First-principles data

According to DFT (r2SCAN), an O atom (neighbours Zn at 1.97 Å (which has 4 O), Zn at 1.97 Å (4 O), Zn at 1.98 Å (4 O), Zn at 2.02 Å (4 O); 2.38 Å from the defect) at interstitial H (charge 0; as H on metal; nearest metals Zn at 1.7 Å, Zn at 1.7 Å, Zn at 2.6 Å, Zn at 2.8 Å and Zn at 2.9 Å) in amorphous In-Zn-O with In:Zn = 1:5 (remark: a learned potential made the glass; this form is never the stable one in HSE06) has a site-projected s spin magnetisation (PAW sphere) of 0.006 electrons and a p contribution to the atom's net spin in its projector augmented-wave (PAW) sphere of 0.108 electrons.

According to HSE06 on r²SCAN geometries, an In atom (neighbours O at 2.09, 2.13, 2.18, 2.18, 2.19 and 2.19 Å; nearest metal Zn at 2.96 Å; 4.18 Å from the defect) at interstitial H (charge 0; as H on metal; nearest metals Zn at 1.7 Å, Zn at 1.8 Å, Ga at 2.6 Å, Ga at 3.3 Å and Zn at 3.3 Å) in a-InGaZnO4 (low density, 5.53 g/cc) (remark: a learned potential made the glass; this form is never the stable one in HSE06) has a site-projected s spin magnetisation (PAW sphere) of -0.003 electrons, a p contribution to the atom's net spin in its projector augmented-wave (PAW) sphere of 0.002 electrons and an on-site d spin population (PAW sphere) of 0.005 electrons.

According to HSE06 on r²SCAN geometries, an In atom (neighbours O at 2.11, 2.16, 2.18, 2.20, 2.24 and 2.28 Å; nearest metal Ga at 2.95 Å; 4.35 Å from the defect) at an O vacancy (charge +1; the missing O was bonded to 3 Ga; nearest metals Ga at 1.8 Å, Ga at 2.3 Å, Ga at 2.7 Å, Ga at 2.9 Å and Ga at 3.0 Å) in amorphous In-Ga-O with In:Ga = 1:2 (remark: a learned potential made the glass; it may ionize in a larger cell; this form is never the stable one in HSE06) has a site-projected s spin magnetisation (PAW sphere) of 0.003 electrons, a p contribution to the atom's net spin in its projector augmented-wave (PAW) sphere of 0.000 electrons and an on-site d spin population (PAW sphere) of 0.000 electrons.

According to DFT (r2SCAN), an In atom (neighbours O at 2.07, 2.07, 2.16, 2.22 and 2.35 Å; nearest metal Zn at 3.16 Å; 4.99 Å from the defect) at an O vacancy (charge +1; the missing O was bonded to 2 In and 2 Zn; nearest metals Zn at 1.8 Å, In at 2.1 Å, Zn at 2.2 Å, In at 2.9 Å and Zn at 3.0 Å) in amorphous In-Zn-O with In:Zn = 1:3 (remark: a learned potential made the glass; it may ionize in a larger cell; this form is never the stable one in HSE06) has a site-projected s spin magnetisation (PAW sphere) of 0.001 electrons, a p contribution to the atom's net spin in its projector augmented-wave (PAW) sphere of 0.002 electrons and an on-site d spin population (PAW sphere) of 0.001 electrons.

According to DFT (r2SCAN), an In atom (neighbours O at 2.00, 2.06, 2.09 and 2.13 Å; nearest metal Zn at 3.06 Å; 2.46 Å from the defect) at an O vacancy (charge +1; the missing O was bonded to 3 In and 1 Zn; nearest metals Zn at 1.8 Å, In at 2.3 Å, In at 2.5 Å, In at 2.8 Å and In at 2.9 Å) in amorphous In-Ga-Zn oxide (In:Ga:Zn = 5:1:6) (remark: a learned potential made the glass; it may ionize in a larger cell; this form is never the stable one in HSE06) has a site-projected s spin magnetisation (PAW sphere) of 0.004 electrons, a p contribution to the atom's net spin in its projector augmented-wave (PAW) sphere of 0.003 electrons and an on-site d spin population (PAW sphere) of 0.002 electrons.

At the LAK on r²SCAN geometries level, an In atom (neighbours O at 2.06, 2.13, 2.14, 2.19 and 2.24 Å; nearest metal Zn at 2.99 Å; 4.34 Å from the defect) at an O vacancy holding two H (charge +1; as two H on metals; the missing O was bonded to 1 In, 1 Ga and 2 Zn; nearest metals In at 1.8 Å, Zn at 2.2 Å, Zn at 2.2 Å, Ga at 2.3 Å and Zn at 3.5 Å) in amorphous mixed oxide of indium, gallium and zinc in the atomic proportions 2:1:1 (remark: a learned potential made the glass; the structure isn't a minimum in HSE06; this form is never the stable one in HSE06) shows a site-projected s spin magnetisation (PAW sphere) of -0.001 electrons, a p contribution to the atom's net spin in its projector augmented-wave (PAW) sphere of -0.001 electrons and an on-site d spin population (PAW sphere) of 0.001 electrons.

According to LAK on r²SCAN geometries, an O atom (neighbours Ga at 1.85 Å (which has 4 O), Zn at 1.93 Å (3 O), Ga at 2.01 Å (4 O); 2.54 Å from the defect) at an O vacancy holding one H (charge 0; as H on metal; the missing O was bonded to 2 Ga and 1 Zn; nearest metals Ga at 1.8 Å, Ga at 2.0 Å, Zn at 2.1 Å, Ga at 2.9 Å and Ga at 3.6 Å) in amorphous mixed oxide of indium, gallium and zinc in the atomic proportions 1:4:1 (remark: a learned potential made the glass; it may ionize in a larger cell; this form is never the stable one in HSE06) has a site-projected s spin magnetisation (PAW sphere) of 0.012 electrons and a p contribution to the atom's net spin in its projector augmented-wave (PAW) sphere of 0.033 electrons.

According to DFT (r2SCAN), a Zn atom (neighbours O at 1.90, 1.93 and 1.94 Å; nearest metal Ga at 2.82 Å; 2.62 Å from the defect) at an O vacancy (charge +1; the missing O was bonded to 2 Ga and 1 Zn; nearest metals Ga at 1.8 Å, Ga at 1.9 Å, Zn at 2.6 Å, Ga at 3.5 Å and Ga at 3.8 Å) in amorphous Ga-Zn-O with Ga:Zn = 1:1 (remark: a learned potential made the glass; this form is never the stable one in HSE06) has a site-projected s spin magnetisation (PAW sphere) of -0.001 electrons, a p contribution to the atom's net spin in its projector augmented-wave (PAW) sphere of 0.000 electrons and an on-site d spin population (PAW sphere) of 0.003 electrons.

At the DFT (r2SCAN) level, a Ga atom (neighbours O at 1.80, 1.85 and 1.86 Å; H at 1.63 Å; nearest metal Ga at 3.07 Å; 1.63 Å from the defect) at an O vacancy holding one H (charge 0; as H on metal; the missing O was bonded to 1 In and 2 Ga; nearest metals Ga at 1.9 Å, In at 1.9 Å, Ga at 2.1 Å, Ga at 3.1 Å and Ga at 3.6 Å) in amorphous mixed oxide of indium, gallium and zinc in the atomic proportions 2:3:1 (remark: a learned potential made the glass; this form is never the stable one in HSE06) shows a site-projected s spin magnetisation (PAW sphere) of 0.035 electrons, a p contribution to the atom's net spin in its projector augmented-wave (PAW) sphere of 0.047 electrons and an on-site d spin population (PAW sphere) of 0.008 electrons.

At the DFT (r2SCAN) level, an O atom (neighbours Ga at 1.84 Å (which has 4 O), Ga at 1.86 Å (3 O), Ga at 1.94 Å (5 O); 3.21 Å from the defect) at an O vacancy holding one H (charge 0; as H on metal; the missing O was bonded to 3 Ga; nearest metals Ga at 1.6 Å, Ga at 1.8 Å, Ga at 2.0 Å, Ga at 3.5 Å and Ga at 3.5 Å) in amorphous Ga-Zn-O with Ga:Zn = 5:1 (remark: a learned potential made the glass; the structure isn't a minimum in HSE06; this form is never the stable one in HSE06) shows a site-projected s spin magnetisation (PAW sphere) of 0.005 electrons and a p contribution to the atom's net spin in its projector augmented-wave (PAW) sphere of 0.067 electrons.

According to HSE06 on r²SCAN geometries, a Zn atom (neighbours O at 1.87, 1.89 and 1.97 Å; nearest metal Zn at 2.87 Å; 1.81 Å from the defect) at an O vacancy (charge +1; the missing O was bonded to 1 Ga and 3 Zn; nearest metals Ga at 1.7 Å, Zn at 1.8 Å, Zn at 2.6 Å, Zn at 2.6 Å and Zn at 3.5 Å) in amorphous Ga-Zn-O with Ga:Zn = 1:2 (remark: a learned potential made the glass; this form is never the stable one in HSE06) has a site-projected s spin magnetisation (PAW sphere) of 0.012 electrons, a p contribution to the atom's net spin in its projector augmented-wave (PAW) sphere of 0.028 electrons and an on-site d spin population (PAW sphere) of 0.017 electrons.

At the LAK on r²SCAN geometries level, an H atom (neighbours Ga at 1.68 Å (which has 4 O), In at 1.88 Å (4 O); nearest O at 2.43 and 2.44 Å) at an O vacancy holding one H (charge 0; as H on metal; the missing O was bonded to 2 In and 1 Ga; nearest metals In at 2.0 Å, In at 2.1 Å, In at 3.4 Å, In at 3.5 Å and In at 3.7 Å) in amorphous In-Ga-O with In:Ga = 3:1 (remark: a learned potential made the glass; this form is never the stable one in HSE06) shows a site-projected s spin magnetisation (PAW sphere) of 0.003 electrons.

According to HSE06 on r²SCAN geometries, an O atom (neighbours Ga at 1.85 Å (which has 4 O), Ga at 1.90 Å (3 O), Ga at 1.96 Å (5 O); 3.2 Å from the defect) at an O vacancy holding one H (charge 0; as H on metal; the missing O was bonded to 1 In and 3 Ga; nearest metals Ga at 1.9 Å, Ga at 2.1 Å, In at 2.3 Å, Ga at 2.3 Å and In at 3.5 Å) in amorphous In-Ga-O with In:Ga = 1:5 (remark: a learned potential made the glass; it may ionize in a larger cell; this form is never the stable one in HSE06) has a site-projected s spin magnetisation (PAW sphere) of 0.012 electrons and a p contribution to the atom's net spin in its projector augmented-wave (PAW) sphere of 0.041 electrons.

According to DFT (r2SCAN), an O atom (neighbours Ga at 1.79 Å (which has 3 O), Zn at 1.96 Å (4 O), Zn at 2.00 Å (4 O); 2.65 Å from the defect) at an O vacancy (charge +1; the missing O was bonded to 2 Ga and 1 Zn; nearest metals Ga at 1.6 Å, Ga at 2.0 Å, Zn at 2.3 Å, Zn at 3.5 Å and Ga at 3.6 Å) in amorphous In-Ga-Zn oxide (In:Ga:Zn = 1:1:2) (remark: a learned potential made the glass; this form is never the stable one in HSE06) has a site-projected s spin magnetisation (PAW sphere) of 0.004 electrons and a p contribution to the atom's net spin in its projector augmented-wave (PAW) sphere of 0.069 electrons.

At the HSE06 on r²SCAN geometries level, an O atom (neighbours In at 2.10 Å (which has 5 O), In at 2.12 Å (3 O), In at 2.21 Å (5 O), In at 2.37 Å (5 O); 4.89 Å from the defect) at an O vacancy holding one H (charge 0; as H on metal; the missing O was bonded to 2 In and 1 Ga; nearest metals Ga at 1.9 Å, In at 2.2 Å, In at 2.3 Å, In at 3.4 Å and In at 3.5 Å) in amorphous In-Ga oxide (In:Ga = 2:1) (remark: a learned potential made the glass; this form is never the stable one in HSE06) shows a site-projected s spin magnetisation (PAW sphere) of 0.008 electrons and a p contribution to the atom's net spin in its projector augmented-wave (PAW) sphere of 0.073 electrons.

At the DFT (r2SCAN) level, a Zn atom (neighbours O at 1.92, 1.96 and 1.98 Å; nearest metal Zn at 2.74 Å; 1.99 Å from the defect) with the most spin in its sphere at an O vacancy (charge +1; the missing O was bonded to 4 Zn; nearest metals Zn at 2.0 Å, Zn at 2.1 Å, Zn at 2.2 Å, Zn at 3.2 Å and Zn at 3.3 Å) in amorphous mixed oxide of indium, gallium and zinc in the atomic proportions 1:1:4 (remark: a learned potential made the glass; this form is never the stable one in HSE06) shows a site-projected s spin magnetisation (PAW sphere) of 0.051 electrons, a p contribution to the atom's net spin in its projector augmented-wave (PAW) sphere of 0.054 electrons and an on-site d spin population (PAW sphere) of 0.003 electrons.

According to DFT (r2SCAN), a Ga atom (neighbours O at 1.80, 1.82, 1.88 and 1.89 Å; nearest metal Ga at 2.98 Å; 4.26 Å from the defect) at an O vacancy (charge +1; the missing O was bonded to 3 Ga; nearest metals Ga at 1.6 Å, Ga at 1.9 Å, Ga at 2.2 Å, Zn at 3.4 Å and Ga at 3.5 Å) in amorphous Ga-Zn-O with Ga:Zn = 2:1 (remark: a learned potential made the glass; this form is never the stable one in HSE06) has a site-projected s spin magnetisation (PAW sphere) of 0.001 electrons, a p contribution to the atom's net spin in its projector augmented-wave (PAW) sphere of 0.002 electrons and an on-site d spin population (PAW sphere) of 0.001 electrons.

At the LAK on r²SCAN geometries level, a Ga atom (neighbours O at 1.87, 1.92 and 1.94 Å; nearest metal Ga at 2.88 Å; 1.91 Å from the defect) with the most spin in its sphere at an O vacancy (charge +1; the missing O was bonded to 2 Ga; nearest metals Ga at 1.7 Å, Ga at 1.9 Å, Ga at 3.0 Å, Ga at 3.5 Å and Ga at 3.6 Å) in amorphous Ga2O3 (remark: a learned potential made the glass; this form is never the stable one in HSE06) shows a site-projected s spin magnetisation (PAW sphere) of 0.152 electrons, a p contribution to the atom's net spin in its projector augmented-wave (PAW) sphere of 0.114 electrons and an on-site d spin population (PAW sphere) of -0.001 electrons.